First-principles data

an As dangling bond (backed by one As, one Ga and one In) near the interface of Al2O3 on As-terminated In0.5Ga0.5As(001), 1.4 Å into the In0.5Ga0.5As from interface 2, the lower As-terminated (001) face of In0.5Ga0.5As against Al2O3, total charge 0, reaction: among the atoms of As-Cl + H2O, a step that breaks As-Cl, Al-O, Al-O and O-H and forms As-O, O-H, O-Al, Al-Cl and Al-O by r²SCAN (remark: one path at one site in one model; a more direct path may be much lower; an end point may not be fully relaxed; more than one step, with one saddle converged; not checked against measurements) → energy of the transition state relative to the neutral passivated site alone and H2O in the gas 1.12 eV
reaction Pt(acac)2(g) + 5 H2(g) → Pt(s) + 4 CO(g) + 6 CH4(g), acac: acetylacetonate by ωB97M-V with measured sublimation enthalpies (remark: this method missed its lab check) → reaction enthalpy at 298 K -3.22 eV